Relaxed structures from a DFT study of Mn on In's site at the In core of the 90° Shockley partial in InP (F-43m)

They can include metastable forms and reference structures, such as a clean host or a free molecule. Learned potentials proposed many of the starting structures, and made any amorphous part.

The defect in the dipole's cell (In287MnP288, charge +2, net moment 4 μB), relaxed in r2SCAN:
576
Lattice="20.4103 -20.5032 0.021 22.9027 20.5032 -0.0398 0 0 16.707" pbc="T T T"
P 11.418 -10.677 0.015
P 21.135 -7.262 0.007
P 28.302 -7.257 0.006
In 8.95 -6.396 0.004
In 23.544 -6.396 0.005
In 30.702 -6.421 0.027
P 30.781 -3.857 0.012
P 37.698 -3.921 -0.003
P 23.688 -3.836 0.003
In 18.921 -2.985 0.004
In 26.095 -2.956 -0.005
P 19.306 -0.444 0.003
P 36.885 2.937 -0.013
P 22.057 2.988 -0.004
P 15.01 3.115 0.005
In 17.391 3.916 0.01
In 24.479 3.864 -0.009
P 24.593 6.419 -0.004
P 31.882 6.355 0.035
P 17.443 6.454 0.014
In 34.307 7.241 -0.013
In 12.665 7.287 -0.008
In 19.839 7.291 0.001
In 27.015 7.261 -0.002
P 12.652 9.819 -0.006
P 19.844 9.84 0.006
P 27.051 9.823 -0.01
In 15.049 10.647 0.039
In 22.241 10.699 -0.01
In 29.47 10.672 0.001
P 29.439 13.238 -0.025
P 22.189 13.257 -0.019
In 17.397 14.036 -0.004
In 24.593 14.106 -0.029
In 31.866 3.776 0.11
P 15.009 13.191 0.092
In 14.545 0.609 0.227
In 33.185 -3.08 0.289
P 33.936 -0.61 0.899
In 12.054 0.642 1.508
P 36.01 -0.624 1.735
In 12.671 -6.319 2.042
P 12.753 -3.727 1.961
P 30.042 -0.494 2.008
In 25.368 0.447 1.995
In 40.875 0.451 2.015
P 11.444 3.077 2.032
In 6.751 3.912 2.027
In 9.06 7.317 2.046
In 23.235 17.515 2.035
P 22.884 20.066 2.002
P 17.639 -17.505 2.077
In 20.049 -16.647 2.076
P 19.919 -14.094 2.084
P 27.088 -14.051 2.073
In 15.031 -13.269 2.092
In 22.321 -13.238 2.08
P 15.036 -10.687 2.09
P 22.287 -10.683 2.086
P 29.448 -10.654 2.087
In 31.861 -9.878 2.097
In 10.214 -9.784 2.108
In 17.463 -9.826 2.093
In 24.684 -9.817 2.088
P 17.513 -7.256 2.101
P 24.719 -7.263 2.09
P 31.845 -7.345 2.098
P 10.232 -7.193 2.092
In 19.942 -6.405 2.096
In 27.117 -6.414 2.089
P 27.222 -3.857 2.08
P 5.225 -3.827 2.088
P 20.089 -3.842 2.103
In 36.517 -3.136 2.1
In 7.647 -2.956 2.112
In 22.517 -2.968 2.087
In 29.619 -3.034 2.096
In 15.281 -2.945 2.073
P 22.919 -0.425 2.063
In 4.767 0.436 2.087
In 18.243 0.433 2.133
P 4.402 2.979 2.06
P 18.499 2.985 2.099
P 25.699 2.992 2.066
In 35.547 3.716 2.074
In 28.157 3.821 2.073
In 20.898 3.858 2.093
In 13.808 3.983 2.06
P 35.51 6.313 2.063
P 21.001 6.413 2.092
P 28.238 6.389 2.08
P 13.849 6.505 2.094
In 30.674 7.23 2.128
In 16.26 7.286 2.103
In 23.404 7.281 2.087
P 16.251 9.826 2.121
P 23.435 9.84 2.081
P 30.704 9.813 2.09
In 18.644 10.675 2.096
In 25.846 10.693 2.077
P 18.592 13.225 2.094
P 25.811 13.256 2.064
In 20.978 14.093 2.072
In 28.226 14.111 2.066
P 20.848 16.649 2.05
In 34.227 -6.526 2.226
P 7.236 -0.403 2.177
P 15.852 -0.443 2.159
P 33.034 2.883 2.248
P 34.167 -3.99 2.412
In 32.348 0.417 2.648
P 12.199 -0.41 3.892
P 39.582 -0.432 4.033
In 28.817 0.428 4.04
In 37.096 0.429 3.981
In 11.598 -2.917 4.103
P 3.552 -0.457 4.133
P 26.427 -0.436 4.136
In 1.141 0.437 4.128
P 14.912 2.987 4.135
P 36.859 2.972 4.141
P 7.918 3.134 4.142
In 39.298 3.84 4.119
In 10.3 3.991 4.114
P 10.263 6.516 4.132
P 29.502 13.299 4.149
P 24.443 16.647 4.13
In 19.644 17.531 4.125
P 21.236 -17.518 4.168
In 23.626 -16.648 4.168
P 16.28 -14.102 4.174
P 23.508 -14.099 4.173
In 18.7 -13.246 4.171
In 25.894 -13.234 4.172
P 11.421 -10.69 4.188
P 18.678 -10.685 4.176
P 25.854 -10.688 4.178
In 13.834 -9.781 4.172
In 21.091 -9.83 4.176
In 28.245 -9.85 4.177
P 21.137 -7.27 4.18
P 28.246 -7.314 4.181
P 13.862 -7.192 4.158
In 30.659 -6.58 4.192
In 16.312 -6.374 4.188
In 23.543 -6.402 4.178
In 9.024 -6.282 4.182
P 30.638 -4.06 4.169
P 37.709 -3.896 4.201
P 16.428 -3.807 4.203
P 23.679 -3.845 4.174
P 9.05 -3.668 4.175
In 3.943 -3.003 4.167
In 18.897 -2.97 4.189
In 26.085 -2.983 4.167
In 14.654 0.429 4.226
In 21.772 0.438 4.185
P 29.351 2.946 4.184
P 22.079 2.987 4.174
In 17.315 3.843 4.178
In 24.499 3.856 4.159
P 31.878 6.346 4.239
P 17.406 6.398 4.19
P 24.611 6.418 4.167
In 34.309 7.225 4.158
In 12.664 7.319 4.181
In 19.806 7.256 4.179
In 27.031 7.274 4.165
P 12.645 9.85 4.182
P 19.829 9.81 4.18
P 27.075 9.844 4.161
In 15.057 10.632 4.217
In 22.225 10.679 4.17
In 29.498 10.714 4.169
P 22.176 13.236 4.16
In 17.399 14.053 4.188
In 24.577 14.089 4.15
P 19.333 -0.434 4.25
In 8.268 0.628 4.279
In 31.848 3.767 4.331
P 15.03 13.167 4.268
In 32.925 -3.116 4.491
P 32.247 -0.629 5.129
In 10.951 0.639 5.813
P 30.167 -0.627 5.951
P 36.131 -0.497 6.128
In 40.821 0.436 6.13
P 5.208 -3.85 6.248
In 29.58 -3.121 6.243
In 7.626 -2.97 6.242
P 7.062 -0.45 6.242
In 4.658 0.439 6.228
P 4.395 2.988 6.235
P 11.427 3.095 6.2
In 13.847 3.887 6.244
In 28.122 3.851 6.246
P 35.56 6.401 6.248
In 9.062 7.311 6.23
In 25.844 10.678 6.249
P 25.804 13.24 6.237
In 20.973 14.095 6.245
In 28.218 14.092 6.232
P 20.836 16.654 6.218
In 23.223 17.519 6.214
P 22.853 20.069 6.163
P 17.609 -17.515 6.253
In 20.025 -16.657 6.256
P 19.905 -14.101 6.264
P 27.088 -14.055 6.269
In 15.074 -13.224 6.265
In 22.311 -13.246 6.265
P 15.052 -10.655 6.259
P 22.278 -10.689 6.269
P 29.45 -10.656 6.266
In 31.855 -9.856 6.295
In 10.216 -9.789 6.275
In 17.479 -9.817 6.264
In 24.675 -9.826 6.267
P 17.527 -7.255 6.264
P 24.705 -7.274 6.27
P 31.845 -7.321 6.304
P 10.23 -7.198 6.269
In 19.952 -6.405 6.268
In 27.106 -6.442 6.274
In 12.665 -6.318 6.265
P 27.186 -3.89 6.268
P 20.096 -3.847 6.269
P 12.732 -3.723 6.269
In 22.522 -2.976 6.266
In 36.51 -3.043 6.273
In 15.24 -2.923 6.308
P 22.922 -0.435 6.278
In 18.092 0.437 6.319
In 25.337 0.46 6.254
P 18.476 2.978 6.267
P 25.679 3.002 6.259
In 20.888 3.844 6.257
In 35.644 3.841 6.273
In 6.754 3.908 6.264
P 13.835 6.433 6.252
P 20.996 6.403 6.264
P 28.228 6.41 6.262
In 16.237 7.262 6.28
In 23.402 7.267 6.254
In 30.661 7.255 6.304
P 16.242 9.806 6.303
P 23.433 9.827 6.255
P 30.699 9.829 6.264
In 18.638 10.655 6.268
P 18.594 13.205 6.266
In 34.239 -6.517 6.371
P 15.614 -0.378 6.431
P 33.222 2.941 6.428
P 34.192 -3.975 6.486
In 33.848 0.466 6.817
P 10.509 -0.47 8.071
In 29.118 0.437 8.194
In 37.368 0.404 8.163
P 21.234 -17.52 8.342
P 13.885 -7.221 8.339
P 8.855 -3.837 8.349
In 3.96 -2.996 8.342
In 26.095 -2.956 8.349
In 11.273 -2.947 8.266
P 3.551 -0.45 8.336
P 39.759 -0.451 8.269
P 26.626 -0.429 8.267
In 1.117 0.429 8.312
In 21.727 0.44 8.346
P 36.885 2.936 8.341
P 7.933 3.003 8.323
P 29.387 2.976 8.312
In 24.478 3.862 8.346
In 39.298 3.853 8.317
In 10.27 3.957 8.291
P 24.592 6.417 8.35
P 10.252 6.485 8.312
In 34.308 7.241 8.341
In 12.66 7.279 8.336
P 12.65 9.813 8.345
P 27.049 9.82 8.344
In 22.236 10.693 8.343
P 29.437 13.233 8.329
P 22.182 13.25 8.334
In 17.396 14.034 8.35
In 24.585 14.098 8.325
P 24.454 16.656 8.302
In 19.644 17.496 8.315
In 23.628 -16.655 8.354
P 16.283 -14.092 8.357
P 23.517 -14.099 8.351
In 18.702 -13.238 8.356
In 25.898 -13.204 8.353
P 11.418 -10.677 8.369
P 18.675 -10.677 8.358
P 25.877 -10.656 8.355
In 13.839 -9.8 8.354
In 21.089 -9.823 8.358
In 28.276 -9.811 8.358
P 21.135 -7.262 8.362
P 28.302 -7.259 8.362
In 8.948 -6.399 8.358
In 16.329 -6.399 8.357
In 23.544 -6.396 8.359
In 30.701 -6.421 8.382
P 30.781 -3.857 8.366
P 37.697 -3.923 8.35
P 16.468 -3.84 8.358
P 23.688 -3.836 8.357
In 18.919 -2.987 8.362
P 19.305 -0.446 8.375
In 8.139 0.444 8.356
P 22.056 2.986 8.353
P 15.002 3.104 8.353
In 17.382 3.909 8.359
P 17.438 6.448 8.366
P 31.883 6.355 8.388
In 19.833 7.286 8.354
In 27.015 7.258 8.352
P 19.84 9.835 8.359
In 15.047 10.644 8.391
In 29.469 10.668 8.355
P 15.008 13.188 8.445
In 31.866 3.775 8.463
In 33.186 -3.08 8.643
In 14.539 0.597 8.574
P 33.937 -0.61 9.252
In 12.014 0.666 9.777
P 36.011 -0.625 10.09
P 12.728 -3.696 10.318
P 17.637 -17.507 10.433
In 20.046 -16.649 10.436
P 19.919 -14.095 10.44
P 27.089 -14.067 10.429
In 15.031 -13.269 10.446
In 22.322 -13.24 10.44
P 15.036 -10.687 10.444
P 22.287 -10.684 10.442
P 29.45 -10.672 10.443
In 31.859 -9.884 10.449
In 17.463 -9.827 10.448
In 24.683 -9.817 10.443
P 24.719 -7.264 10.444
P 10.23 -7.193 10.445
In 27.117 -6.415 10.444
In 12.661 -6.295 10.397
P 27.222 -3.858 10.434
P 5.206 -3.844 10.441
In 22.517 -2.969 10.441
In 29.619 -3.035 10.45
In 15.264 -2.948 10.429
P 30.043 -0.495 10.361
P 22.92 -0.427 10.421
In 4.746 0.416 10.417
In 25.369 0.447 10.35
In 40.871 0.449 10.378
P 4.411 2.97 10.411
P 25.699 2.992 10.42
P 11.443 3.092 10.35
In 35.548 3.716 10.428
In 28.157 3.821 10.427
In 6.772 3.893 10.412
In 20.889 3.853 10.447
In 13.806 3.989 10.404
P 35.51 6.313 10.417
P 20.996 6.409 10.445
P 28.238 6.388 10.434
P 13.847 6.508 10.442
In 9.063 7.295 10.406
In 23.399 7.276 10.44
P 23.43 9.834 10.435
P 30.704 9.812 10.444
In 18.642 10.673 10.45
In 25.841 10.685 10.431
P 18.589 13.223 10.448
P 25.803 13.246 10.417
In 20.976 14.091 10.427
In 28.217 14.099 10.419
P 20.845 16.647 10.405
In 23.231 17.513 10.392
P 22.877 20.063 10.376
In 10.214 -9.783 10.461
P 17.514 -7.257 10.457
P 31.845 -7.35 10.451
In 19.942 -6.406 10.451
P 20.089 -3.844 10.459
In 36.516 -3.138 10.454
In 7.619 -2.953 10.453
P 7.187 -0.422 10.505
P 15.818 -0.444 10.529
In 18.218 0.43 10.497
P 18.487 2.981 10.452
In 30.674 7.229 10.481
In 16.257 7.286 10.455
P 16.249 9.825 10.474
In 34.226 -6.529 10.58
P 33.034 2.883 10.602
P 34.166 -3.992 10.765
In 32.349 0.416 11.001
P 12.037 -0.353 12.258
In 37.096 0.429 12.338
P 39.582 -0.434 12.396
In 28.819 0.428 12.393
In 10.282 3.926 12.443
P 21.243 -17.52 12.523
In 23.639 -16.662 12.522
P 16.28 -14.104 12.527
P 23.513 -14.109 12.527
In 18.7 -13.247 12.526
In 25.897 -13.237 12.524
P 11.42 -10.689 12.542
P 18.678 -10.687 12.53
P 25.855 -10.691 12.53
In 28.248 -9.856 12.53
In 13.832 -9.776 12.523
In 21.091 -9.831 12.53
P 21.137 -7.272 12.533
P 28.247 -7.32 12.534
P 13.859 -7.186 12.505
In 30.659 -6.583 12.545
In 16.31 -6.373 12.542
In 23.543 -6.403 12.531
In 9.017 -6.282 12.532
P 30.639 -4.062 12.522
P 23.68 -3.846 12.527
P 9.029 -3.676 12.518
In 3.942 -2.999 12.521
In 18.893 -2.971 12.542
In 26.085 -2.983 12.52
In 11.559 -2.895 12.462
P 3.573 -0.451 12.504
P 26.429 -0.436 12.489
In 1.16 0.434 12.494
In 21.765 0.437 12.539
Mn 7.943 0.641 12.502
P 29.351 2.946 12.538
P 7.933 3.025 12.494
P 14.893 2.99 12.488
P 22.074 2.986 12.527
P 36.859 2.971 12.496
In 17.304 3.838 12.53
In 39.298 3.839 12.475
In 24.496 3.855 12.513
P 17.402 6.395 12.542
P 24.609 6.416 12.52
P 10.262 6.465 12.49
In 34.309 7.226 12.512
In 12.653 7.306 12.529
In 19.803 7.254 12.532
In 27.029 7.273 12.519
P 12.64 9.84 12.535
P 19.827 9.808 12.533
P 27.073 9.841 12.515
In 22.224 10.678 12.524
In 29.495 10.712 12.523
P 22.176 13.235 12.514
P 29.499 13.294 12.502
In 17.397 14.051 12.542
In 24.578 14.089 12.504
P 24.444 16.646 12.484
In 19.644 17.529 12.481
P 37.708 -3.898 12.555
P 16.423 -3.806 12.556
P 19.324 -0.435 12.605
In 14.572 0.432 12.561
P 31.878 6.346 12.593
In 15.052 10.626 12.57
P 15.028 13.163 12.621
In 31.848 3.768 12.684
In 32.925 -3.117 12.844
P 32.247 -0.63 13.482
P 30.167 -0.628 14.304
In 11.305 0.657 14.426
P 36.128 -0.498 14.482
P 7.218 -0.4 14.532
In 40.831 0.437 14.488
P 22.866 20.071 14.525
P 17.614 -17.515 14.606
In 20.031 -16.659 14.608
P 19.908 -14.103 14.617
P 27.093 -14.059 14.617
In 15.073 -13.224 14.616
In 22.314 -13.249 14.615
P 15.052 -10.655 14.608
P 22.279 -10.692 14.621
P 29.453 -10.666 14.618
In 31.856 -9.858 14.648
In 10.215 -9.787 14.628
In 17.479 -9.817 14.617
In 24.675 -9.826 14.618
P 17.527 -7.256 14.616
P 24.705 -7.274 14.623
P 10.227 -7.196 14.62
In 19.952 -6.406 14.621
In 27.106 -6.442 14.624
In 12.663 -6.318 14.613
P 27.186 -3.89 14.62
P 5.221 -3.838 14.6
P 20.097 -3.849 14.619
P 12.726 -3.72 14.61
In 29.58 -3.121 14.596
In 22.523 -2.976 14.618
In 36.51 -3.044 14.627
In 7.633 -2.937 14.591
P 22.924 -0.436 14.627
In 4.769 0.423 14.573
In 25.338 0.46 14.606
P 4.421 2.975 14.585
P 18.469 2.979 14.619
P 25.679 3.003 14.612
P 11.442 3.144 14.579
In 20.883 3.844 14.609
In 35.643 3.841 14.626
In 6.78 3.903 14.573
In 13.874 3.922 14.605
In 28.122 3.851 14.599
P 20.996 6.403 14.617
P 28.228 6.41 14.615
P 35.559 6.401 14.602
P 13.84 6.457 14.608
In 9.067 7.298 14.577
In 16.246 7.272 14.633
In 23.402 7.269 14.607
P 23.434 9.83 14.609
P 30.698 9.829 14.618
In 18.641 10.659 14.621
In 25.846 10.682 14.602
P 18.597 13.208 14.62
P 25.81 13.246 14.59
In 20.976 14.098 14.598
In 28.224 14.102 14.584
P 20.841 16.656 14.572
In 23.229 17.521 14.569
P 31.845 -7.323 14.657
In 34.238 -6.518 14.724
In 15.234 -2.918 14.659
In 18.068 0.439 14.665
In 30.66 7.255 14.657
P 16.245 9.813 14.657
P 34.192 -3.976 14.84
P 15.576 -0.366 14.763
P 33.221 2.941 14.782
In 33.846 0.466 15.17
P 10.538 -0.496 16.518
In 29.117 0.437 16.547
In 37.367 0.405 16.515
In 11.292 -2.989 16.633
P 39.757 -0.451 16.619
P 26.626 -0.429 16.619
P 21.245 -17.521 16.693
In 23.639 -16.658 16.688
P 16.283 -14.091 16.709
P 23.521 -14.101 16.701
In 18.702 -13.238 16.707
In 25.899 -13.202 16.696
P 18.675 -10.676 16.71
P 25.877 -10.654 16.705
In 13.84 -9.804 16.703
In 21.089 -9.823 16.709
In 28.276 -9.808 16.703
P 13.887 -7.227 16.683
In 16.33 -6.399 16.706
P 8.86 -3.832 16.7
P 16.47 -3.838 16.703
In 3.975 -2.985 16.692
P 3.616 -0.433 16.682
In 1.161 0.431 16.66
In 21.728 0.442 16.692
In 8.167 0.477 16.7
P 7.94 3.026 16.669
P 29.386 2.976 16.665
In 39.299 3.853 16.669
In 10.281 3.969 16.692
P 10.258 6.493 16.671
P 24.468 16.666 16.656
In 19.645 17.497 16.668
